Relaxed structures from a DFT study of the reaction O-H* + Sn(tBu)(NMe2)3 → O-Sn(tBu)(NMe2)2* + HNMe2 (first ligand exchange) on hydroxylated α-Al2O3(0001), with 15.3 bridging OH per nm²

They can include metastable forms, forms that only their symmetry keeps from distorting, and reference structures, such as a clean host or a free molecule. Many lattices were held, and may come from another functional. Learned potentials proposed many of the starting structures, and made any amorphous part.

A slab (49 Al, 10 C, 48 H, 3 N, 84 O and 1 Sn atoms), relaxed in r2SCAN+rVV10 with the first 35 atoms held:
195
Lattice="12.5758 0 0 -6.2879 10.891 0 0 0 27.5" pbc="T T F"
Al 0.001 0 6
Al 8.085 1.556 6
Al 3.594 3.112 6
Al -0.897 4.668 6
Al 7.187 6.224 6
Al 2.696 7.78 6
Al -1.796 9.335 6
O 11.002 0.59 6.137
O 1.299 1.069 6.137
O 3.871 1.453 6.137
O 6.511 2.146 6.137
O 9.383 2.625 6.137
O -0.621 3.009 6.137
O 2.019 3.702 6.137
O 4.892 4.181 6.137
O 7.464 4.565 6.137
O -2.472 5.258 6.137
O 0.401 5.737 6.137
O 2.972 6.121 6.137
O 5.612 6.814 6.137
O -4.091 7.293 6.137
O -1.519 7.677 6.137
O 1.121 8.369 6.137
O 3.994 8.848 6.137
O 6.565 9.233 6.137
O -3.37 9.925 6.137
O -0.498 10.404 6.137
O 2.074 10.788 6.137
Al 5.39 1.038 7.002
Al 0.899 2.594 7.002
Al 8.984 4.149 7.002
Al 4.492 5.705 7.002
Al 0.001 7.261 7.002
Al -4.49 8.817 7.002
Al 3.594 10.373 7.002
Al 2.696 0.52 7.28
Al 10.781 2.075 7.279
Al 6.288 3.631 7.279
Al 1.798 5.187 7.279
Al -2.695 6.742 7.278
Al 5.39 8.299 7.279
Al 0.899 9.854 7.278
O 4.277 0.064 8.284
O 6.787 0.555 8.279
O 9.601 0.932 8.276
O -0.213 1.626 8.283
O 2.298 2.116 8.278
O 5.107 2.485 8.277
O 7.869 3.176 8.278
O 10.381 3.671 8.278
O 0.616 4.047 8.281
O 3.378 4.733 8.277
O 5.888 5.227 8.275
O 8.699 5.599 8.276
O -1.115 6.29 8.279
O 1.395 6.782 8.273
O 4.208 7.155 8.274
O 6.969 7.848 8.279
O -3.096 8.337 8.278
O -0.287 8.71 8.278
O 2.482 9.402 8.274
O 4.995 9.899 8.277
O -4.772 10.268 8.28
Al 8.088 1.552 9.146
Al 7.183 6.223 9.147
Al 2.695 7.777 9.143
Al 0.005 0.004 9.155
Al 3.595 3.111 9.151
Al -0.898 4.667 9.154
Al -1.8 9.33 9.152
Al 5.388 1.032 9.608
Al 0.902 2.602 9.613
Al 8.978 4.148 9.604
Al 4.485 5.706 9.607
Al -0.002 7.262 9.601
Al -4.498 8.823 9.608
Al 3.602 10.373 9.604
O 1.313 8.261 10.446
O 8.368 0.122 10.452
O 11.191 0.484 10.469
O 1.118 0.968 10.469
O 3.873 1.674 10.464
O 6.697 2.028 10.459
O 9.195 2.519 10.461
O -0.617 3.241 10.467
O 2.203 3.594 10.473
O 4.708 4.072 10.454
O 7.458 4.787 10.454
O -2.291 5.141 10.463
O 0.204 5.648 10.476
O 2.967 6.341 10.45
O 5.792 6.703 10.468
O 8.285 7.186 10.455
O -1.53 7.889 10.464
O 3.822 8.744 10.45
O 6.568 9.462 10.47
O -3.181 9.811 10.469
O -0.681 10.283 10.473
Al 2.706 0.517 11.389
Al 10.781 2.081 11.381
Al 6.288 3.623 11.371
Al 1.791 5.202 11.426
Al -2.73 6.725 11.363
Al 5.397 8.305 11.412
Al 0.918 9.844 11.366
Al -0.014 0.031 11.726
Al 8.061 1.567 11.712
Al 3.571 3.145 11.716
Al -0.905 4.696 11.726
Al 7.141 6.242 11.714
Al 2.727 7.79 11.696
Al -1.805 9.34 11.722
O 6.929 0.421 12.577
H 4.847 0.58 12.646
O 9.603 1.103 12.566
O -0.418 1.559 12.629
O 2.466 1.998 12.617
O 5.113 2.651 12.56
O 7.659 3.086 12.622
O -2.044 3.562 12.602
H 8.416 3.7 12.639
O 0.621 4.277 12.605
O 3.183 4.67 12.607
O 6.042 5.093 12.603
H 3.911 5.317 12.613
O 8.676 5.757 12.557
O -1.398 6.202 12.64
O 1.619 6.702 12.638
H 0.808 7.227 12.635
O 4.238 7.334 12.552
O 6.778 7.769 12.632
O -2.96 8.224 12.591
H 7.541 8.374 12.637
O -0.252 8.796 12.561
O 2.29 9.321 12.59
O 5.144 9.795 12.608
H 3.042 9.94 12.614
O -4.761 10.447 12.575
O -2.199 10.859 12.636
H 0.329 2.184 12.654
H -0.795 6.958 12.658
H 7.295 0.124 13.414
H 2.897 1.708 13.427
H -1.623 3.265 13.414
H 6.479 4.788 13.403
H 5.503 9.475 13.44
H 9.76 1.386 13.467
H 5.285 2.939 13.458
H 0.836 4.653 13.487
H 8.853 6.033 13.456
H 4.135 7.503 13.506
H -2.639 7.964 13.457
H -0.019 8.838 13.511
H -4.609 10.738 13.475
H 4.099 5.294 14.736
H -1.047 5.494 14.857
H 5.485 6.368 14.9
H 1.91 9.864 14.947
H -0.69 3.792 15.136
H 1.45 3.015 15.194
H 0.272 10.516 15.187
N 0.96 5.041 15.329
N 0.426 8.433 15.334
C 4.53 6.08 15.361
N 3.649 7.251 15.365
H -1.556 9.115 15.394
C -0.474 4.811 15.489
H 5.248 8.587 15.531
C 0.996 9.765 15.539
H 2.781 4.042 15.725
C 1.706 3.884 15.818
H -1.362 7.392 15.769
C -0.917 8.38 15.909
Sn 1.689 6.881 15.96
C 4.305 8.358 16.05
H 3.688 9.259 16.029
H 4.745 5.683 16.367
H -0.836 4.862 16.528
H 1.209 10.012 16.592
H 1.479 3.62 16.866
H -0.955 8.625 16.984
H 4.573 8.146 17.099
C 1.691 6.845 18.199
H 2.946 5.05 18.291
H 0.401 5.089 18.366
H -0.484 6.622 18.372
H 3.856 6.565 18.378
H 2.596 8.83 18.437
H 0.827 8.83 18.512
C 0.438 6.13 18.696
C 2.923 6.076 18.671
C 1.724 8.26 18.771
H 2.917 6.018 19.771
H 0.435 6.122 19.797
H 1.768 8.208 19.87

A slab (49 Al, 10 C, 48 H, 3 N, 84 O and 1 Sn atoms), relaxed in r2SCAN+rVV10 with the first 35 atoms held:
195
Lattice="12.5758 0 0 -6.2879 10.891 0 0 0 27.5" pbc="T T F"
Al 0.001 0 6
Al 8.085 1.556 6
Al 3.594 3.112 6
Al -0.897 4.668 6
Al 7.187 6.224 6
Al 2.696 7.78 6
Al -1.796 9.335 6
O 11.002 0.59 6.137
O 1.299 1.069 6.137
O 3.871 1.453 6.137
O 6.511 2.146 6.137
O 9.383 2.625 6.137
O -0.621 3.009 6.137
O 2.019 3.702 6.137
O 4.892 4.181 6.137
O 7.464 4.565 6.137
O -2.472 5.258 6.137
O 0.401 5.737 6.137
O 2.972 6.121 6.137
O 5.612 6.814 6.137
O -4.091 7.293 6.137
O -1.519 7.677 6.137
O 1.121 8.369 6.137
O 3.994 8.848 6.137
O 6.565 9.233 6.137
O -3.37 9.925 6.137
O -0.498 10.404 6.137
O 2.074 10.788 6.137
Al 5.39 1.038 7.002
Al 0.899 2.594 7.002
Al 8.984 4.149 7.002
Al 4.492 5.705 7.002
Al 0.001 7.261 7.002
Al -4.49 8.817 7.002
Al 3.594 10.373 7.002
Al 2.696 0.516 7.275
Al 10.779 2.076 7.278
Al 6.292 3.631 7.278
Al 1.797 5.19 7.279
Al -2.694 6.744 7.278
Al 5.389 8.298 7.284
Al 0.9 9.855 7.281
O 4.279 0.066 8.278
O 6.792 0.561 8.278
O 9.602 0.934 8.277
O -0.215 1.617 8.279
O 2.3 2.102 8.264
O 5.115 2.485 8.271
O 7.875 3.181 8.277
O 10.388 3.674 8.277
O 0.62 4.041 8.274
O 3.373 4.733 8.29
O 5.888 5.227 8.273
O 8.703 5.602 8.277
O -1.115 6.294 8.268
O 1.404 6.795 8.279
O 4.197 7.147 8.298
O 6.965 7.846 8.277
O -3.098 8.342 8.274
O -0.279 8.715 8.285
O 2.472 9.404 8.288
O 4.986 9.892 8.279
O -4.778 10.265 8.278
Al 8.095 1.56 9.149
Al 3.607 3.089 9.134
Al 7.184 6.223 9.146
Al -0.892 4.675 9.151
Al 2.69 7.792 9.184
Al -1.802 9.337 9.156
Al 6.284 10.878 9.156
Al 5.407 1.03 9.609
Al 0.886 2.563 9.583
Al 8.995 4.161 9.608
Al 4.483 5.708 9.613
Al -0.006 7.284 9.599
Al -4.5 8.825 9.609
Al 3.591 10.374 9.618
O 2.224 3.518 10.421
O 4.715 4.068 10.448
O 0.23 5.659 10.415
O -1.536 7.906 10.445
O 8.367 0.131 10.464
O 11.19 0.492 10.471
O 1.114 0.955 10.458
O 3.891 1.669 10.461
O 6.711 2.044 10.455
O 9.214 2.535 10.463
O -0.59 3.251 10.462
O 7.471 4.797 10.452
O -2.271 5.155 10.468
O 2.916 6.329 10.512
O 5.789 6.7 10.463
O 8.287 7.193 10.454
O 1.3 8.234 10.523
O 3.789 8.74 10.462
O 6.553 9.456 10.464
O -3.185 9.819 10.462
O -0.681 10.297 10.466
Al 1.808 5.045 11.243
Al 2.701 0.519 11.374
Al 10.806 2.112 11.383
Al 6.31 3.633 11.368
Al -2.712 6.753 11.362
Al 5.365 8.298 11.405
Al 0.899 9.863 11.413
Al 12.552 0.024 11.724
Al 8.086 1.586 11.715
Al 3.613 3.125 11.712
Al -0.854 4.751 11.738
Al 7.155 6.257 11.711
Al -1.806 9.363 11.731
Al 2.649 7.785 11.81
O 3.19 4.68 12.546
H 3.916 5.33 12.535
O 4.224 7.337 12.531
O 4.064 0.002 12.627
O 6.934 0.476 12.575
H 4.834 0.6 12.642
O 9.632 1.147 12.574
O -0.387 1.571 12.626
O 2.45 2.026 12.596
H 0.4 2.144 12.63
O 5.137 2.658 12.567
O 7.681 3.111 12.619
O -1.972 3.598 12.617
H 8.425 3.739 12.636
O 0.697 4.559 12.579
O 6.054 5.102 12.592
O 8.699 5.776 12.559
O -1.344 6.293 12.604
H -0.679 7.006 12.586
O 6.767 7.775 12.625
O -2.969 8.248 12.591
H 7.524 8.387 12.63
O -0.272 8.898 12.553
O 2.297 9.369 12.631
O 5.13 9.8 12.6
H 3.065 9.967 12.614
O -4.763 10.452 12.559
H 1.151 6.079 13.036
O 1.655 6.919 13.22
H 7.243 0.175 13.431
H 2.854 1.709 13.41
H -1.532 3.277 13.409
H 6.477 4.807 13.404
H -2.593 7.965 13.429
H 5.457 9.481 13.445
H 9.763 1.446 13.475
H 5.321 2.935 13.465
H 8.855 6.075 13.455
H 4.177 7.512 13.505
H 0.014 8.789 13.499
H -4.585 10.671 13.473
H 1.075 4.665 13.953
H -0.956 5.191 14.722
H 4.388 5.469 14.735
H 5.723 6.604 14.845
N 1.087 4.846 15.058
H 1.728 10.178 15.056
H 0.007 10.639 15.072
H -0.546 3.532 15.213
N 3.842 7.448 15.182
N 0.37 8.586 15.193
H -1.676 9.024 15.241
H 1.643 2.836 15.273
C 4.766 6.321 15.306
H 2.987 3.99 15.358
C -0.328 4.595 15.39
Sn 1.783 7.006 15.386
H -1.286 7.302 15.419
H 5.395 8.827 15.41
C 0.755 9.954 15.504
H 3.77 9.513 15.591
C 1.951 3.819 15.653
C -0.967 8.313 15.696
C 4.386 8.637 15.813
H 4.962 6.008 16.342
H -0.559 4.818 16.429
H 0.804 10.185 16.578
H 1.875 3.811 16.743
H -1.073 8.416 16.79
H 4.507 8.563 16.907
C 1.752 6.823 17.697
H 3.213 5.182 17.834
H 2.451 8.91 17.782
H -0.394 6.43 17.947
H 3.921 6.796 17.952
H 0.71 8.713 18.028
H 0.627 4.988 18.11
C 3.046 6.196 18.206
C 1.685 8.259 18.213
C 0.574 6.063 18.297
H 3.006 6.137 19.306
H 1.839 8.256 19.304
H 0.591 6.192 19.392

A slab (49 Al, 10 C, 48 H, 3 N, 84 O and 1 Sn atoms), relaxed in r2SCAN+rVV10 with the first 35 atoms held:
195
Lattice="12.5758 0 0 -6.2879 10.891 0 0 0 27.5" pbc="T T F"
Al 0.001 0 6
Al 8.085 1.556 6
Al 3.594 3.112 6
Al -0.897 4.668 6
Al 7.187 6.224 6
Al 2.696 7.78 6
Al -1.796 9.335 6
O 11.002 0.59 6.137
O 1.299 1.069 6.137
O 3.871 1.453 6.137
O 6.511 2.146 6.137
O 9.383 2.625 6.137
O -0.621 3.009 6.137
O 2.019 3.702 6.137
O 4.892 4.181 6.137
O 7.464 4.565 6.137
O -2.472 5.258 6.137
O 0.401 5.737 6.137
O 2.972 6.121 6.137
O 5.612 6.814 6.137
O -4.091 7.293 6.137
O -1.519 7.677 6.137
O 1.121 8.369 6.137
O 3.994 8.848 6.137
O 6.565 9.233 6.137
O -3.37 9.925 6.137
O -0.498 10.404 6.137
O 2.074 10.789 6.137
Al 5.391 1.038 7.002
Al 0.899 2.594 7.002
Al 8.984 4.149 7.002
Al 4.492 5.705 7.002
Al 0.001 7.261 7.002
Al -4.491 8.817 7.002
Al 3.594 10.373 7.002
Al 2.695 0.519 7.278
Al 10.78 2.075 7.279
Al 6.288 3.63 7.279
Al 1.797 5.187 7.279
Al -2.693 6.742 7.279
Al 5.389 8.3 7.279
Al 0.9 9.854 7.279
O 4.277 0.064 8.279
O 6.787 0.562 8.279
O 9.598 0.935 8.278
O -0.215 1.622 8.277
O 2.297 2.112 8.273
O 5.106 2.487 8.279
O 7.865 3.18 8.284
O 10.378 3.671 8.278
O 0.615 4.043 8.276
O 3.379 4.735 8.275
O 5.889 5.227 8.278
O 8.698 5.599 8.281
O -1.113 6.288 8.28
O 1.401 6.781 8.278
O 4.209 7.155 8.278
O 6.971 7.847 8.279
O -3.092 8.337 8.275
O -0.28 8.709 8.276
O 2.479 9.404 8.279
O 4.991 9.896 8.276
O -4.772 10.266 8.276
Al 3.592 3.112 9.144
Al 7.185 6.225 9.145
Al -1.791 9.33 9.147
Al 0.003 -0.001 9.15
Al 8.086 1.556 9.153
Al -0.897 4.664 9.154
Al 2.697 7.782 9.158
Al 5.387 1.032 9.607
Al 0.894 2.59 9.604
Al 8.977 4.155 9.61
Al 4.489 5.707 9.603
Al 0.007 7.257 9.608
Al -4.49 8.82 9.604
Al 3.59 10.377 9.608
O 2.207 3.582 10.447
O 8.36 0.131 10.46
O 11.186 0.485 10.461
O 1.112 0.96 10.459
O 3.868 1.665 10.462
O 6.681 2.035 10.477
O 9.186 2.527 10.466
O -0.625 3.231 10.456
O 4.696 4.076 10.461
O 7.452 4.795 10.471
O -2.286 5.142 10.473
O 0.214 5.626 10.463
O 2.977 6.333 10.466
O 5.795 6.71 10.469
O 8.308 7.186 10.456
O -1.513 7.895 10.46
O 1.314 8.247 10.466
O 3.804 8.745 10.456
O 6.568 9.463 10.455
O -3.182 9.804 10.464
O -0.676 10.291 10.458
Al 2.693 0.5 11.395
Al 10.775 2.077 11.376
Al 6.267 3.631 11.382
Al 1.801 5.175 11.378
Al -2.683 6.735 11.381
Al 5.391 8.331 11.386
Al 0.916 9.847 11.379
Al 12.559 0.027 11.721
Al 8.05 1.592 11.726
Al 3.545 3.079 11.706
Al -0.899 4.682 11.731
Al 7.182 6.266 11.7
Al 2.701 7.781 11.736
Al -1.804 9.347 11.709
O 6.944 0.441 12.615
H 4.814 0.601 12.649
O 9.595 1.123 12.569
O -0.412 1.555 12.619
O 2.429 1.966 12.596
H 0.345 2.171 12.593
O 5.093 2.704 12.598
O 7.638 3.13 12.623
O -2.036 3.555 12.607
H 8.393 3.746 12.639
O 0.647 4.215 12.551
O 3.156 4.6 12.629
H 4.002 5.065 12.629
O 5.983 5.176 12.6
O 8.699 5.766 12.572
O -1.313 6.206 12.632
O 1.567 6.654 12.601
H -0.553 6.817 12.642
O 4.247 7.446 12.624
O 6.781 7.78 12.608
O -2.924 8.212 12.611
H 7.522 8.41 12.647
O -0.264 8.873 12.563
O 2.28 9.319 12.611
O 5.123 9.812 12.575
H 3.051 9.914 12.642
O -4.771 10.421 12.569
O -2.213 10.861 12.606
H 4.672 6.603 12.812
H 7.375 0.139 13.42
H -1.614 3.236 13.41
H 6.332 4.855 13.439
H 1.9 6.35 13.45
H -2.491 7.909 13.415
H 5.376 9.436 13.422
H 9.76 1.394 13.472
H 2.734 1.751 13.5
H 5.123 3.094 13.481
H 0.941 4.328 13.47
H 8.851 6.075 13.466
H -0.086 9.149 13.462
H -4.616 10.749 13.456
H 3.687 5.983 14.781
H 0.227 2.521 14.893
H 5.425 6.195 14.934
H -1.79 10.851 14.931
H 5.192 1.568 15.003
H -0.745 3.991 15.049
N 3.125 1.45 15.439
C 4.542 5.76 15.421
H 0.224 6.072 15.382
H -4.016 10.426 15.388
C 4.482 0.899 15.495
C 0.085 3.423 15.495
N 1.282 4.265 15.459
N 4.701 4.314 15.57
H 6.791 4.375 15.763
H 1.151 0.822 15.881
C 2.182 0.468 15.965
C 0.972 5.579 16.02
H 1.859 6.217 16.048
Sn 2.987 3.36 16.231
C 5.914 4.03 16.331
H 4.418 6.289 16.383
H 4.828 0.696 16.524
H 6.038 2.957 16.494
H -0.239 3.138 16.51
H 2.367 0.194 17.019
H 0.552 5.536 17.041
H 5.952 4.536 17.312
H 1.203 1.938 18.522
C 2.891 3.333 18.451
H 3.706 1.311 18.638
H 0.73 3.644 18.552
H 2.5 5.481 18.615
H 4.934 2.585 18.702
H 4.217 5.06 18.683
C 1.486 2.93 18.888
C 3.909 2.329 18.984
C 3.214 4.732 18.97
H 1.439 2.898 19.988
H 3.867 2.314 20.085
H 3.171 4.735 20.07

A slab (49 Al, 10 C, 48 H, 3 N, 84 O and 1 Sn atoms), relaxed in r2SCAN+rVV10 with the first 35 atoms held:
195
Lattice="12.5758 0 0 -6.2879 10.891 0 0 0 27.5" pbc="T T F"
Al 0.001 0 6
Al 8.085 1.556 6
Al 3.594 3.112 6
Al -0.897 4.668 6
Al 7.187 6.224 6
Al 2.696 7.78 6
Al -1.796 9.335 6
O 11.002 0.59 6.137
O 1.299 1.069 6.137
O 3.871 1.453 6.137
O 6.511 2.146 6.137
O 9.383 2.625 6.137
O -0.621 3.009 6.137
O 2.019 3.702 6.137
O 4.892 4.181 6.137
O 7.464 4.565 6.137
O -2.472 5.258 6.137
O 0.401 5.737 6.137
O 2.972 6.121 6.137
O 5.612 6.814 6.137
O -4.091 7.293 6.137
O -1.519 7.677 6.137
O 1.121 8.369 6.137
O 3.994 8.848 6.137
O 6.565 9.233 6.137
O -3.37 9.925 6.137
O -0.498 10.404 6.137
O 2.074 10.789 6.137
Al 5.391 1.038 7.002
Al 0.899 2.594 7.002
Al 8.984 4.149 7.002
Al 4.492 5.705 7.002
Al 0.001 7.261 7.002
Al -4.491 8.817 7.002
Al 3.594 10.373 7.002
Al 2.696 0.519 7.28
Al 10.78 2.075 7.279
Al 6.289 3.631 7.279
Al 1.797 5.187 7.278
Al -2.694 6.743 7.279
Al 5.39 8.299 7.279
Al 0.898 9.854 7.279
O 4.275 0.066 8.283
O 6.787 0.558 8.278
O 9.6 0.932 8.277
O -0.215 1.621 8.281
O 2.297 2.113 8.277
O 5.108 2.487 8.277
O 7.87 3.178 8.279
O 10.381 3.671 8.277
O 0.617 4.042 8.277
O 3.378 4.732 8.277
O 5.889 5.228 8.279
O 8.7 5.6 8.278
O -1.115 6.289 8.276
O 1.397 6.782 8.272
O 4.209 7.155 8.276
O 6.969 7.846 8.282
O -3.096 8.339 8.277
O -0.285 8.712 8.277
O 2.481 9.403 8.275
O 4.992 9.895 8.277
O -4.774 10.267 8.281
Al 8.087 1.553 9.149
Al 3.596 3.109 9.149
Al -0.896 4.668 9.147
Al 2.695 7.779 9.143
Al 7.187 6.223 9.15
Al -1.798 9.331 9.157
Al -6.287 10.888 9.154
Al 5.39 1.034 9.61
Al 0.898 2.592 9.606
Al 8.981 4.15 9.605
Al 4.488 5.708 9.606
Al -0.003 7.265 9.604
Al -4.495 8.82 9.611
Al 3.592 10.372 9.607
O 2.965 6.341 10.448
O 8.363 0.124 10.457
O 11.189 0.477 10.468
O 1.114 0.964 10.468
O 3.872 1.678 10.463
O 6.697 2.037 10.46
O 9.198 2.521 10.461
O -0.619 3.232 10.461
O 2.205 3.586 10.464
O 4.706 4.077 10.46
O 7.464 4.792 10.46
O -2.288 5.142 10.465
O 0.209 5.631 10.454
O 5.792 6.701 10.475
O 8.295 7.189 10.465
O -1.529 7.896 10.451
O 1.31 8.259 10.451
O 3.809 8.743 10.456
O 6.563 9.456 10.47
O -3.185 9.808 10.475
O -0.687 10.292 10.47
Al 2.702 0.516 11.384
Al 10.782 2.073 11.378
Al 6.291 3.63 11.376
Al 1.791 5.183 11.375
Al -2.693 6.74 11.373
Al 5.381 8.297 11.403
Al 0.9 9.854 11.391
Al 12.558 0.021 11.723
Al 8.067 1.578 11.714
Al 3.572 3.136 11.716
Al -0.91 4.681 11.715
Al 7.163 6.247 11.717
Al 2.67 7.796 11.699
Al -1.806 9.348 11.736
O 6.931 0.459 12.579
H 4.84 0.583 12.645
O 9.608 1.101 12.562
O -0.419 1.548 12.629
O 2.459 2 12.619
H 0.333 2.168 12.646
O 5.114 2.664 12.565
O 7.667 3.101 12.623
O -2.043 3.554 12.601
H 8.423 3.715 12.639
O 0.628 4.231 12.576
O 3.176 4.667 12.611
O 6.052 5.106 12.612
H 3.92 5.296 12.608
O 8.708 5.772 12.569
O -1.313 6.215 12.612
O 1.533 6.676 12.585
H -0.537 6.804 12.591
O 4.197 7.336 12.566
O 6.766 7.765 12.636
O -2.931 8.214 12.62
H 7.518 8.383 12.649
O -0.261 8.904 12.553
O 2.282 9.324 12.608
O 5.144 9.783 12.616
H 3.04 9.935 12.622
O -4.765 10.438 12.572
O -2.219 10.878 12.631
H 7.267 0.139 13.419
H 2.903 1.69 13.414
H -1.625 3.248 13.41
H 6.492 4.792 13.408
H 1.895 6.352 13.416
H -2.5 7.909 13.424
H 5.544 9.465 13.43
H 9.771 1.371 13.466
H 5.283 2.95 13.464
H 0.823 4.563 13.466
H 8.847 6.09 13.462
H 4.161 7.604 13.492
H 0.019 8.676 13.451
H -4.604 10.727 13.471
H 3.889 5.334 14.849
H -0.994 5.599 14.84
H 5.279 6.405 14.918
H 1.811 9.786 14.974
H -0.673 3.882 15.065
H 0.162 10.441 15.086
H 1.511 3.092 15.324
C 4.36 6.117 15.448
H -1.665 9.055 15.379
C -0.479 4.881 15.483
N 0.967 5.111 15.462
N 3.48 7.283 15.542
N 0.322 8.396 15.481
C 0.88 9.746 15.547
H 5.079 8.638 15.582
C 1.652 3.94 16.01
H -1.474 7.4 15.991
C -1.04 8.403 16.009
H 2.725 4.113 16.103
C 4.185 8.391 16.174
H 3.56 9.287 16.216
Sn 1.569 6.93 16.254
H 4.657 5.707 16.431
H -0.919 4.883 16.495
H 1.055 10.114 16.574
H 1.265 3.634 16.999
H -1.116 8.79 17.041
H 4.541 8.17 17.197
C 1.526 6.899 18.471
H 2.727 5.077 18.617
H 0.176 5.185 18.602
H 3.681 6.567 18.647
H -0.655 6.749 18.601
H 0.717 8.921 18.662
H 2.487 8.857 18.667
C 0.242 6.223 18.942
C 2.738 6.114 18.964
C 1.581 8.334 18.987
H 0.216 6.209 20.043
H 2.738 6.091 20.065
H 1.577 8.329 20.088

A slab (49 Al, 10 C, 48 H, 3 N, 84 O and 1 Sn atoms), relaxed in r2SCAN+rVV10 with the first 35 atoms held:
195
Lattice="12.5758 0 0 -6.2879 10.891 0 0 0 27.5" pbc="T T F"
Al 0.001 0 6
Al 8.085 1.556 6
Al 3.594 3.112 6
Al -0.897 4.668 6
Al 7.187 6.224 6
Al 2.696 7.78 6
Al -1.796 9.335 6
O 11.002 0.59 6.137
O 1.299 1.069 6.137
O 3.871 1.453 6.137
O 6.511 2.146 6.137
O 9.383 2.625 6.137
O -0.621 3.009 6.137
O 2.019 3.702 6.137
O 4.892 4.181 6.137
O 7.464 4.565 6.137
O -2.472 5.258 6.137
O 0.401 5.737 6.137
O 2.972 6.121 6.137
O 5.612 6.814 6.137
O -4.091 7.293 6.137
O -1.519 7.677 6.137
O 1.121 8.369 6.137
O 3.994 8.848 6.137
O 6.565 9.233 6.137
O -3.37 9.925 6.137
O -0.498 10.404 6.137
O 2.074 10.789 6.137
Al 5.391 1.038 7.002
Al 0.899 2.594 7.002
Al 8.984 4.149 7.002
Al 4.492 5.705 7.002
Al 0.001 7.261 7.002
Al -4.491 8.817 7.002
Al 3.594 10.373 7.002
Al 2.695 0.519 7.279
Al 10.781 2.075 7.279
Al 6.288 3.631 7.278
Al 1.798 5.187 7.28
Al -2.694 6.742 7.279
Al 5.389 8.298 7.28
Al 0.899 9.854 7.279
O 4.275 0.066 8.279
O 6.788 0.558 8.275
O 9.599 0.931 8.277
O -0.216 1.622 8.28
O 2.296 2.114 8.278
O 5.106 2.487 8.277
O 7.87 3.178 8.277
O 10.382 3.671 8.277
O 0.616 4.043 8.277
O 3.377 4.734 8.278
O 5.889 5.226 8.275
O 8.701 5.6 8.276
O -1.114 6.29 8.28
O 1.398 6.783 8.278
O 4.208 7.154 8.278
O 6.97 7.846 8.28
O -3.093 8.338 8.277
O -0.283 8.711 8.277
O 2.479 9.401 8.28
O 4.991 9.894 8.278
O -4.775 10.267 8.28
Al 8.087 1.554 9.144
Al 3.594 3.111 9.15
Al -0.894 4.667 9.149
Al 7.186 6.222 9.147
Al -1.795 9.333 9.146
Al 2.696 7.778 9.156
Al -6.288 10.889 9.154
Al 5.387 1.038 9.604
Al 0.897 2.595 9.609
Al 8.983 4.15 9.603
Al 4.487 5.707 9.609
Al 0.001 7.26 9.608
Al -4.498 8.818 9.608
Al 3.592 10.368 9.608
O 8.36 0.122 10.46
O 11.184 0.477 10.467
O 1.109 0.963 10.466
O 3.869 1.677 10.46
O 6.697 2.035 10.457
O 9.197 2.521 10.46
O -0.623 3.232 10.461
O 2.203 3.589 10.468
O 4.705 4.074 10.457
O 7.466 4.788 10.453
O -2.287 5.144 10.464
O 0.213 5.629 10.463
O 2.968 6.342 10.461
O 5.798 6.699 10.465
O 8.3 7.187 10.46
O -1.518 7.902 10.463
O 1.302 8.256 10.467
O 3.803 8.739 10.463
O 6.56 9.455 10.467
O -3.188 9.813 10.465
O -0.685 10.3 10.46
Al 2.693 0.519 11.383
Al 10.781 2.072 11.382
Al 6.289 3.628 11.37
Al 1.8 5.188 11.401
Al -2.693 6.741 11.378
Al 5.38 8.29 11.401
Al 0.901 9.849 11.381
Al 12.551 0.014 11.724
Al 8.063 1.577 11.706
Al 3.573 3.135 11.716
Al -0.919 4.686 11.713
Al 7.166 6.243 11.71
Al 2.678 7.784 11.73
Al -1.822 9.357 11.71
O 6.931 0.45 12.593
H 4.819 0.609 12.632
O 9.598 1.107 12.568
O -0.423 1.541 12.627
O 2.451 1.998 12.609
H 0.332 2.156 12.646
O 5.116 2.652 12.559
O 7.664 3.095 12.621
O -2.038 3.553 12.612
H 8.42 3.709 12.639
O 0.617 4.208 12.57
O 3.173 4.646 12.627
O 6.052 5.097 12.594
O 8.709 5.765 12.561
O -1.318 6.212 12.619
O 1.549 6.661 12.604
H -0.556 6.82 12.631
O 4.218 7.333 12.577
O 6.772 7.763 12.622
O -2.939 8.22 12.608
H 7.524 8.383 12.631
O -0.286 8.898 12.587
O 2.271 9.319 12.618
O 5.127 9.782 12.6
H 3.036 9.923 12.628
O -4.768 10.434 12.569
O -2.219 10.878 12.624
H 3.902 5.292 12.656
H 7.324 0.216 13.438
H 2.866 1.705 13.425
H -1.606 3.253 13.417
H 6.479 4.779 13.394
H -2.513 7.924 13.418
H 9.737 1.421 13.463
H 5.278 2.935 13.46
H 0.796 4.515 13.46
H 8.879 6.04 13.462
H 1.877 6.462 13.5
H 4.369 7.558 13.512
H -0.18 9.297 13.452
H 5.452 9.478 13.451
H -4.609 10.716 13.47
H 2.089 10.155 14.716
H -0.095 5.979 14.839
H 6.341 6.408 14.815
H 0.296 7.672 15.032
H 6.622 8.683 15.05
H 4.778 5.624 15.051
H 1.718 4.287 15.207
H 3.585 10.785 15.366
C 5.469 6.358 15.477
C 0.424 6.69 15.495
N 4.843 7.679 15.504
N 1.842 6.358 15.588
C 2.527 10.629 15.599
H 8.356 0.73 15.743
C 5.835 8.701 15.819
H 5.381 9.696 15.823
C 2.024 4.972 16.01
H 3.073 4.763 16.229
H 0.208 9.431 16.402
H 5.799 6.006 16.47
H -0.1 6.68 16.468
Sn 3.058 7.729 16.536
H 6.335 8.556 16.793
C 2.324 9.783 16.848
H 1.441 4.716 16.91
C 0.846 9.75 17.23
H 0.527 10.763 17.516
H 4.21 10.357 17.812
C 3.136 10.331 18.021
H 0.648 9.093 18.083
H 9.105 0.471 18.233
N 3.439 6.798 18.33
H 5.475 7.301 18.404
H 1.408 6.337 18.611
H 2.983 9.744 18.932
C 4.639 7.097 19.078
C 2.311 6.534 19.198
H 4.925 6.236 19.704
H 2.498 5.643 19.818
H 4.535 7.964 19.757
H 2.085 7.366 19.892
